rhombohedral Sc$_4$Sr$_3$O$_9$ (R3), Vac$_{\mathrm{O}}$, Wyckoff position 9b at (0.01, 0.57, 0.03), most favourable chemical potential limit for the defect; r2SCAN with HSE06 band edges (remark: The perfect crystal gains by a distortion that a defect or a carrier set off in another calculation, so it is probably unstable at 0 K, and these numbers are for the undistorted form); formation energy with Fermi level in mid gap -2.05 eV
orthorhombic ZnMgSe$_2$ (Pmc2$_1$), Li$_{\mathrm{Mg}}$, in the growth regime where the defect forms most readily; r2SCAN+rVV10 with HSE06 band edges (remark: further charges may be stable); formation energy with Fermi level in mid gap 0.08 eV
chalcopyrite CuGaS2 (I-42d), interstitial H, in the growth that favours it most; r2SCAN with HSE06 band edges (remark: further charges may be stable); formation energy with Fermi level in mid gap 2.05 eV
CaB4O7 (Pmn21), Dy on Ca's site, in the growth that favours it most; r2SCAN with HSE06 band edges; formation energy with Fermi level in mid gap 0.88 eV